Simulation summary

Formula & Case & Functional & Remark & Passivation energy relative to free H and F atoms (positive for binding), charge state +2 unchanged [eV] & Atomic binding energy of H plus F (positive if bound), E$_{F}$ at the VBM of amorphous InGaZnO$_{4}$ [eV] & Binding energy w.r.t. gas-phase H and F atoms, one of each (positive when bound), mid-gap Fermi level of a-InGaZnO$_{4}$ [eV] & Binding energy of one H and one F atom with respect to free atoms, positive for bound, Fermi level at the amorphous InGaZnO$_{4}$ conduction-band edge [eV] \\
\hline
vacant O site with H and F introduced, near the interface of amorphous HfO$_{2}$ on amorphous InGaZnO$_{4}$ & 5.7 Å into the amorphous HfO2 from interface 1 & HISS & one site in one model; a lower structure may be missing; not checked against measurements & 7.91 & 7.91 & 7.91 & 7.91 \\